Calculated properties

According to r²SCAN+rVV10, NiPtS2 (space group P1) has a density of 8.40 g/cm³, an energy above competing phases of 30 meV/atom and a cohesive energy of 4.78 eV/atom. According to r²SCAN+U, triclinic Ni2In2O5 (space group P-1) has a density of 6.92 g/cm³ and an energy above competing phases of 83 meV/atom. At the DFT (r2SCAN) level, monoclinic Li12Zn7CrSi4O24 (space group Pm) shows a density of 3.61 g/cm³, an energy above competing phases of 22 meV/atom and a cohesive energy of 4.78 eV/atom. According to DFT (r2SCAN), CaGdTiNbO6 (space group Cc) has a density of 6.02 g/cm³, an energy above competing phases of 95 meV/atom, a cohesive energy of 6.68 eV/atom and a states at Fermi level of 0.19 per eV per atom. According to r²SCAN+rVV10, HfGe4Bi5 (space group P2/m) has a density of 8.80 g/cm³, an energy above competing phases of 155 meV/atom, a cohesive energy of 3.57 eV/atom and a states at Fermi level of 0.20 per eV per atom. According to r²SCAN+U+rVV10, tetragonal FeCrF7 (space group I4/m) has a density of 3.68 g/cm³ and an energy above competing phases of 19 meV/atom. According to DFT (r2SCAN), Ba2SmMgN3 (space group P-1) has a density of 5.63 g/cm³ and an energy above competing phases of 115 meV/atom. According to r²SCAN+rVV10, orthorhombic IrZn2Sb (space group Cmc21) has a density of 10.74 g/cm³, a cohesive energy of 3.70 eV/atom and a states at Fermi level of 0.327 per eV per atom. At the DFT (r2SCAN) level, triclinic Zn3CoTaN4 (space group P-1) shows a density of 7.55 g/cm³, an energy above competing phases of 210 meV/atom and a cohesive energy of 4.29 eV/atom. At the DFT (r2SCAN) level, Ti2GaSi (space group Pmma) shows a density of 5.20 g/cm³, an energy above competing phases of 52 meV/atom, a cohesive energy of 4.85 eV/atom and a states at Fermi level of 0.64 per eV per atom. At the DFT (r2SCAN) level, rhombohedral BaNiAlSi2 (space group R-3m) shows a density of 4.50 g/cm³, an energy above competing phases of 92 meV/atom, a cohesive energy of 4.38 eV/atom and a states at Fermi level of 0.40 per eV per atom. According to r²SCAN+rVV10, rhombohedral holmium oxide bromide (space group R-3m) has a density of 7.12 g/cm³ and an energy above competing phases of 18 meV/atom. At the DFT (r2SCAN) level, Hf4Ta2C3N2 (space group R-3m) shows a density of 13.72 g/cm³, an energy above competing phases of 13 meV/atom, a cohesive energy of 8.03 eV/atom and a states at Fermi level of 0.22 per eV per atom. At the DFT (r2SCAN) level, cubic Sc2HfSi3O11 (space group Pn-3) shows a density of 5.71 g/cm³, an energy above competing phases of 239 meV/atom and a cohesive energy of 6.72 eV/atom. According to r²SCAN+rVV10, cristobalite-type BAsO4 (space group I-4) has a density of 3.71 g/cm³, an energy above competing phases of -53 meV/atom and a cohesive energy of 5.33 eV/atom. In the lab, it shows a density of 3.642 g/cm³. At the DFT (r2SCAN) level, orthorhombic Ti2VCN2 (space group Immm) shows a density of 5.45 g/cm³, an energy above competing phases of 47 meV/atom, a cohesive energy of 6.66 eV/atom and a states at Fermi level of 0.23 per eV per atom. At the r²SCAN+D4 level, Ge2Sb4Se3 (space group P-3m1) shows a density of 5.64 g/cm³, an energy above competing phases of 55 meV/atom and a states at Fermi level of 0.01 per eV per atom. According to r²SCAN+U+rVV10, rhombohedral TiTa3O6 (space group R-3) has a density of 8.82 g/cm³ and an energy above competing phases of 26 meV/atom. At the DFT (r2SCAN) level, tetragonal V3Mn5NiGa3 (space group I-4m2) shows a density of 7.15 g/cm³, an energy above competing phases of 41 meV/atom, a cohesive energy of 3.89 eV/atom and a states at Fermi level of 0.57 per eV per atom. According to DFT (r2SCAN), hexagonal GaCr2TiN2 (space group P63/mmc) has a density of 6.23 g/cm³, an energy above competing phases of 38 meV/atom, a cohesive energy of 4.95 eV/atom and a states at Fermi level of 0.27 per eV per atom. At the DFT (r2SCAN) level, CrSbS3 (space group Pnma) shows a density of 4.29 g/cm³, an energy above competing phases of -19 meV/atom and a cohesive energy of 3.67 eV/atom. According to r²SCAN+U+rVV10, triclinic FeSeCl7 (space group P1) has a density of 2.66 g/cm³ and an energy above competing phases of 19 meV/atom. According to r²SCAN+U+rVV10, rhombohedral AuCrO2 (space group R-3m) has a density of 9.79 g/cm³. At the r²SCAN+rVV10 level, monoclinic rhodium ditelluride (space group C2/m) (spin-restricted) shows a density of 8.36 g/cm³, a cohesive energy of 4.09 eV/atom and a states at Fermi level of 0.188 per eV per atom. In the lab, RhTe2 (pyrite, Pa-3) shows a density of 8.89 g/cm³ (polycrystal, X-ray density from lattice parameter). According to DFT (r2SCAN), tetragonal MgBeSe2 (space group I-42d) has a density of 3.72 g/cm³, an energy above competing phases of 44 meV/atom and a cohesive energy of 3.80 eV/atom. At the DFT (r2SCAN) level, monoclinic Cu5Si3 (space group C2/m) shows a density of 6.36 g/cm³, an energy above competing phases of 58 meV/atom, a cohesive energy of 4.19 eV/atom and a states at Fermi level of 0.24 per eV per atom. According to r²SCAN+rVV10, monoclinic Cu3VS3 (space group P2) has a density of 4.74 g/cm³, an energy above competing phases of 85 meV/atom, a cohesive energy of 4.37 eV/atom and a states at Fermi level of 0.13 per eV per atom. According to DFT (r2SCAN), orthorhombic YZn2MoO6 (space group Pca21) has a density of 5.59 g/cm³, an energy above competing phases of 57 meV/atom, a cohesive energy of 5.34 eV/atom and a states at Fermi level of 0.07 per eV per atom. According to DFT (r2SCAN), monoclinic KZn2Po2 (space group P21/c) has a density of 6.17 g/cm³, an energy above competing phases of 34 meV/atom and a cohesive energy of 2.16 eV/atom. According to DFT (r2SCAN), CaSc2Ni (space group Cmcm) has a density of 3.30 g/cm³, an energy above competing phases of 160 meV/atom, a cohesive energy of 3.79 eV/atom and a states at Fermi level of 0.81 per eV per atom. At the DFT (r2SCAN) level, monoclinic ZnScNb2N5 (space group C2/m) shows a density of 5.61 g/cm³ and a cohesive energy of 5.75 eV/atom. At the DFT (r2SCAN) level, triclinic TaNb2O8 (space group P-1) shows a density of 5.58 g/cm³, an energy above competing phases of 39 meV/atom and a cohesive energy of 6.74 eV/atom.